Calculated properties

A (001) slab of matlockite-type FIPb was studied in r2SCAN+rVV10, where its surface energy equals 0.14 J/m2.
Within r2SCAN+rVV10, a (010) slab of monoclinic Mn3O8P2 in #14 is found to have a surface energy of 0.75 J/m2.
Within r2SCAN, a (230) slab of monoclinic Ag2GeHgS3Se in #7 (remark: perhaps lowered by a distortion) is found to have a surface energy of 0.23 J/m2.
A (100) slab of orthorhombic Ag3Ga8Y3 in #71 was studied in PBEsol, where its surface energy equals 1.19 J/m2.
Within r2SCAN, a (111) slab of orthorhombic GeHfTi2 in #63 is found to have a surface energy of 2.03 J/m2.
Within r2SCAN, a (151) slab of orthorhombic Sn2U in #65 is found to have a surface energy of 0.99 J/m2.
Within r2SCAN, the (100) surface of Ti2Sn3O10 in P-421m is found to have a surface energy of 1.21 J/m2.
Within r2SCAN, a (010) slab of triclinic Ca7Ir16O48V in #1 (remark: may be polar) is found to have a surface energy of 0.88 J/m2.
Within r2SCAN, the (001) surface of Rb2Nb3Cl9 in C2/m is found to have a surface energy of 0.08 J/m2.
The (10-17) surface of Hf4C3 in R-3m was studied in PBEsol, where its surface energy equals 2.10 J/m2.
Within r2SCAN, the (211) surface of CdAs2 in I4122 (remark: may be polar) is found to have a surface energy of 0.63 J/m2.
A (221) slab of cubic DyTl in #221 was studied in r2SCAN, where its surface energy equals 0.93 J/m2.
A (230) slab of monoclinic ordered ZnSn0.5Ge0.5N2 in #7 was studied in r2SCAN+rVV10 (remark: may be polar), where its surface energy equals 2.04 J/m2.
A (114) slab of tetragonal BeMgP4Sn2 in #82 was studied in r2SCAN+rVV10 (remark: may be polar), where its surface energy equals 1.04 J/m2.
Within r2SCAN, the (101) surface of CrFe4 in Fmmm is found to have a surface energy of 2.38 J/m2.
Within r2SCAN+rVV10, a (041) slab of orthorhombic Br3Sm in #63 is found to have a surface energy of 0.19 J/m2.
The (11-1) surface of C12N2F10 in C2/c was studied in r2SCAN+rVV10, where its surface energy equals 0.18 J/m2.
A (114) slab of tetragonal Be4V in #139 was studied in r2SCAN, where its surface energy equals 2.46 J/m2.
A (111) slab of cubic Pt7Ti in #225 was studied in r2SCAN, where its surface energy equals 1.72 J/m2.
The (001) surface of Fe8(AsO4)(PO4)7 in P1 was studied in r2SCAN+U, where its surface energy equals 0.64 J/m2.
A (101) slab of triclinic Ag2CdSSe3Sn in #1 was studied in r2SCAN+rVV10, where its surface energy equals 0.44 J/m2.
Within r2SCAN, the (101) surface of Hf5ZrN5 in C2/m is found to have a surface energy of 1.72 J/m2.
Within r2SCAN, the (10-10) surface of PrPdCd in P-62m is found to have a surface energy of 1.09 J/m2.
Within r2SCAN+rVV10, a (110) slab of full-Heusler MgPd2Sb is found to have a surface energy of 1.00 J/m2.